Simulation summary

## WSiC2 [P3m1]
PW91 results
remark: doubtful: it includes the strain energy of another functional's geometry
energy of formation: 0.18 eV per atom

## Al3NPAs [P3m1], -0.75% uniaxial strain along [0001]
PBE+D3 results
theoretical band gap: 0.00 eV

## SbNbP2Cl2 [P-6m2], on the lattice of SbVP2Cl2
PBE+D3(BJ) results
density of states within about 0.2 eV of the Fermi level: 0.626 states/eV per atom

## Co$_3$V$_2$Si$_4$ [P-3m1]
DFT-LDA results
density of states within about 0.2 eV of the Fermi level: 0.365 states/eV per atom

## cesium hexafluorosilicate [Fm-3m]
GW (G0W0 from PBEsol) results
theoretical band gap: 11.07 eV

## Sn$_2$Ge$_2$SSe$_3$ [Pm], [001]–[100] shear strain: +1.5%
r²SCAN+rVV10 results
mean distance to the nearest neighbour: 2.582 Å
shortest distance from Se to its first shell of neighbours: 2.525 Å
longest distance from Se to its first shell of neighbours: 2.802 Å

## Ca$_2$AlTaO$_6$ [I4/m], at 8 GPa
DFT-LDA results
theoretical band gap: 4.11 eV

## HfSeTe, sheet, +4.8% biaxial strain in its plane
DFT-LDA results
lowest optical phonon at the zone centre (negative if imaginary): 76.03 cm⁻¹

## Pt2Ni2GeSi3 [Pm], +2% biaxial strain in the (010) plane
DFT-LDA results
density of states within about 0.2 eV of the Fermi level: 0.366 states/eV per atom

## PtNiAl$_3$ [P3m1]
PET-OMat-S (machine-learned potential) results
lowest optical phonon at the zone centre (negative if imaginary): 142.1 cm⁻¹

## nickel chloride, atomically thin sheet
PW91+U results
net moment: 0.67 μB per atom

## Pb$_7$S$_6$Se [C2/m]
r2SCAN meta-GGA results
volume: 27.0 Å³ per atom

## L12 Ag$_3$Mg
DFT (PBE) results
lowest optical phonon at the zone centre (negative if imaginary): 96.01 cm⁻¹

## nitratine (sodium nitrate) [R-3c], under biaxial strain of -3% in the (0001) plane
DFT (PBE) results
lattice constant a: 5.008 Å
lattice constant c: 17.62 Å
density: 2.213 g/cm³
mean distance to the nearest neighbour: 1.494 Å
shortest distance from N to its first shell of neighbours: 1.267 Å
longest distance from N to its first shell of neighbours: 1.267 Å
expt.: unstrained NaNO3 (nitratite, R-3c): density 2.29 g/cm³; unstrained NaNO3 (soda-niter, R-3c): a = 5.08, c = 16.84 Å

## PbGe$_7$ [I-42m]
DFT (PBE) results
density: 5.711 g/cm³
mean distance to the nearest neighbour: 2.533 Å
lattice constant a: 5.928 Å
lattice constant c: 11.84 Å
mean distance from the Pb site to its 4 nearest neighbours: 2.717 Å

## DyPtBi [F-43m]
DFT (PBE) results
remark: without LO-TO splitting
top optical phonon: 121 cm⁻¹

## Tl$_6$SiGeF$_{14}$ [Cmmm], biaxially strained by +2.4% in the (100) plane, cell otherwise fixed
r2SCAN meta-GGA results
mean electron mass: 0.50 electron masses

## FeNiCdZn [Pmm2], under biaxial strain of +2.4% in the (001) plane
DFT (PBE) results
net moment: 0.77 μB per atom

## Ni$_2$In$_3$ [P-3m1]
DFT (PBEsol) results
density of states within about 0.2 eV of the Fermi level: 0.339 states/eV per atom

## Mn2PdZn [P4/mmm], on the lattice of Mn2AuZn
DFT (PBE) results
net moment: 1.98 μB per atom

## Co$_2$PtPd [Cmmm], -2% uniaxial deformation along [001]
DFT (PBE) results
net moment: 1.12 μB per atom

## germanium monosulfide [R3m], under biaxial strain of +0.75% in the (0001) plane
AM05 results
energy relative to the unstrained cell: 0.466 meV/atom
mean in-plane stress, positive in tension: 0.921 GPa

## CdZnS$_2$ [P3m1], under biaxial strain of -4.5% in the (0001) plane
r2SCAN meta-GGA results
lowest optical phonon at the zone centre (negative if imaginary): 25.32 cm⁻¹
mean electronic relative permittivity: 5.641
long-wavelength refractive index (mean over directions): 2.375

## YInAl$_2$O$_6$ [R32]
DFT (PBE) results
volume: 10.3 Å³ per atom